First-principles data

With transition-state theory on r2SCAN+rVV10, we obtain for the reaction O-H* + Hf(NO3)4 → O-Hf(NO3)3* + HNO3 at a full inhibitor layer of bis(dimethylamino)dimethylsilane (bound by SiMe2(NMe2)2 + H* → SiC4H12N* + C2H7N; 1.7 per nm²) on amorphous HfO2 with 6.7 OH/nm² (cell footprint 1.19 nm², gas pressure set to 10 Pa) (remark: not checked against measurements; an unconfirmed saddle; one patch of a glass that a learned potential made; with estimated vibrations) a log10 of the rate constant of the reverse reaction in s⁻¹ at 250 °C of 10.3 and a log10 of the reaction probability per impingement at T = 250 °C of 0.0.